{"formula": "I4/mmm TiGa3(001) on I-4 Cu2ZnGeTe4(001)", "xc": "r2SCAN+rVV10", "shortest nearest-neighbour distance across the interface [Å]": 2.54, "interface dipole potential step ΔV [eV]": -0.85}
{"formula": "fcc Ag(111)/orthorhombic SrZnO2(001)", "xc": "r2SCAN+rVV10", "shortest nearest-neighbour distance across the interface [Å]": 2.27, "interface dipole potential step ΔV [eV]": 0.95}
{"formula": "hexagonal Hf2S(10-10)/orthorhombic SrGd2O4(100)", "xc": "r2SCAN+rVV10", "shortest nearest-neighbour distance across the interface [Å]": 2.05, "interface dipole potential step ΔV [eV]": 2.98}
{"formula": "monoclinic ZrTe3(10-1)/h-YInO3(11-20)", "xc": "r2SCAN+rVV10", "shortest nearest-neighbour distance across the interface [Å]": 2.01, "interface dipole potential step ΔV [eV]": 0.56}
{"formula": "cubic ErSb(100)/tetragonal PbTiO3(210)", "xc": "r2SCAN+rVV10", "shortest nearest-neighbour distance across the interface [Å]": 2.25, "interface dipole potential step ΔV [eV]": 0.72}
{"formula": "CsCl-type PrCd(100)/trigonal CaZn2P2(10-11)", "xc": "r2SCAN+rVV10", "shortest nearest-neighbour distance across the interface [Å]": 2.72, "interface dipole potential step ΔV [eV]": -0.35}
{"formula": "orthorhombic CoB(210)/cubic Mg2Sn(110)", "xc": "r2SCAN+rVV10", "shortest nearest-neighbour distance across the interface [Å]": 2.31, "interface dipole potential step ΔV [eV]": 1.52}
{"formula": "TaN(10-10) (P-6m2)/tetragonal BaMoO4(001)", "xc": "r2SCAN+rVV10", "shortest nearest-neighbour distance across the interface [Å]": 1.95, "interface dipole potential step ΔV [eV]": 2.45}
{"formula": "NaTl-type LiGa(111)/MoSi2-type OsAl2(001)", "xc": "r2SCAN+rVV10", "shortest nearest-neighbour distance across the interface [Å]": 2.65, "interface dipole potential step ΔV [eV]": -0.17}
{"formula": "cubic SrTl(111)/rhombohedral CrCl3(0001)", "xc": "r2SCAN+rVV10", "shortest nearest-neighbour distance across the interface [Å]": 2.84, "interface dipole potential step ΔV [eV]": -2.89}
{"formula": "rhombohedral Pt2Te3(0001)/trigonal Pr2O2Se(0001)", "xc": "r2SCAN+rVV10", "shortest nearest-neighbour distance across the interface [Å]": 3.36, "interface dipole potential step ΔV [eV]": 0.39}
{"formula": "R-3m Bi(0001) on I-42d AgAlS2(110)", "xc": "r2SCAN+rVV10", "shortest nearest-neighbour distance across the interface [Å]": 2.91, "interface dipole potential step ΔV [eV]": -0.91}
{"formula": "rhombohedral BaSnF6(01-12)/cubic Ag2O(100)", "xc": "r2SCAN+rVV10", "shortest nearest-neighbour distance across the interface [Å]": 2.49, "interface dipole potential step ΔV [eV]": 0.48}
{"formula": "hexagonal Ru(10-11)/6H SiC(10-10)", "xc": "r2SCAN+rVV10", "shortest nearest-neighbour distance across the interface [Å]": 1.94, "interface dipole potential step ΔV [eV]": -0.07}
{"formula": "hexagonal La(0001)/cubic C(111)", "xc": "r2SCAN+rVV10", "shortest nearest-neighbour distance across the interface [Å]": 2.32}
{"formula": "cubic HfN(100)/tetragonal ZnGeAs2(110)", "xc": "r2SCAN+rVV10", "shortest nearest-neighbour distance across the interface [Å]": 2.84, "interface dipole potential step ΔV [eV]": -2.26}
{"formula": "fcc Rh(100)/tetragonal AlInAs2(001) [zincblende (100)]", "xc": "r2SCAN+rVV10", "shortest nearest-neighbour distance across the interface [Å]": 2.38, "interface dipole potential step ΔV [eV]": 1.11}
{"formula": "MAX-phase Ti2AlN(0001)/hexagonal Si3N4(10-10)", "xc": "r2SCAN+rVV10", "shortest nearest-neighbour distance across the interface [Å]": 2.05, "interface dipole potential step ΔV [eV]": -0.53}
{"formula": "cubic CoSi2(110)/orthorhombic YFeO3(100)", "xc": "r2SCAN+rVV10", "shortest nearest-neighbour distance across the interface [Å]": 1.68, "interface dipole potential step ΔV [eV]": 0.72}
{"formula": "C15 ZrW2(111)/TiO2(101) (P42/mnm)", "xc": "r2SCAN+rVV10", "shortest nearest-neighbour distance across the interface [Å]": 2.05, "interface dipole potential step ΔV [eV]": -1.02}
{"formula": "P63/mmc Ti2AlC(0001) on C2/c SrAl4O7(100)", "xc": "r2SCAN+rVV10", "shortest nearest-neighbour distance across the interface [Å]": 2.13, "interface dipole potential step ΔV [eV]": 3.64}
{"formula": "Fm-3m Pt(111) on Fm-3m MnS(100)", "xc": "r2SCAN+rVV10", "shortest nearest-neighbour distance across the interface [Å]": 2.37, "interface dipole potential step ΔV [eV]": 1.68}
{"formula": "hexagonal C(0001)/rhombohedral CuInO2(01-12)", "xc": "r2SCAN+rVV10", "shortest nearest-neighbour distance across the interface [Å]": 2.88, "interface dipole potential step ΔV [eV]": -0.32}
{"formula": "tetragonal ZrS(001)/SiO2(001) (P41212)", "xc": "r2SCAN+rVV10", "shortest nearest-neighbour distance across the interface [Å]": 2.22, "interface dipole potential step ΔV [eV]": -2.12}